When a surface Ni atom (bonded to 6 Al and 3 Ni, and to C and Ni of the adsorbate; level with the adsorbate-free surface's top heavy atom; one of 2 alike) beside intact adsorbed Ni(CO)4 on bare NiAl(110) (coverage 1.08 per nm²) is calculated with RPBE ΔSCF on r²SCAN+rVV10 geometries (remark: its lab check passed, but had no case like this; partly dissociated, with a bond stretched by over 18%; at best metastable, as a reacted form is lower), the Ni 2p3/2 BE (vs. E_F, one-point calibration to experiment) is 853.65 eV and the XPS chemical shift of Ni 2p3/2 from the substrate component is 0.78 eV. We ran RPBE ΔSCF on r²SCAN+rVV10 geometries on a surface Ni atom (bonded to 4 Si, and to Cl of the adsorbate; 0.2 Å above the adsorbate-free surface's top heavy atom; one of 2 alike) beside intact adsorbed SiH2Cl2 on clean NiSi(010) (Pnma setting, b the shortest axis) (coverage 0.89 × 10¹⁴ cm⁻²) (remark: its lab check passed, but had no case like this; the thin slab distorts; the surface is metastable, as it has a lower form; its calibration, in a metal, may not carry over; at best metastable, as a reacted form is lower) and found that its Ni 2p3/2 BE (vs. E_F, one-point calibration to experiment) is 852.83 eV. When a Ni atom (bonded to 2 O and 2 N) of gaseous bis(1-dimethylamino-2-methyl-2-propoxo)nickel (Ni(dmamp)2) (single molecule in vacuum) is calculated with RPBE ΔSCF on r²SCAN+rVV10 geometries (remark: its lab check passed, but lacked some of these elements; its calibration, in a metal, may not carry over; functionals disagree widely; less sure for a transition metal in a compound), the Ni 2p3/2 XPS binding energy on the vacuum scale with single-line experimental calibration is 858.58 eV.